- trigonal Ba₂SrSi₆N₂O₁₂ (P3): PBE (remark: doubtful: it includes the strain energy of another functional's geometry) energy of mixing ΔE_mix (reference states: Ba₃Si₆N₂O₁₂ and Sr₃Si₆N₂O₁₂, both in space group P3̄) 2.654 meV per atom